{"compound": "intermetallic CrNiCo4Al2", "space_group": "R-3m, #166", "method": "AM05", "calculated band gap [eV]": 0.0}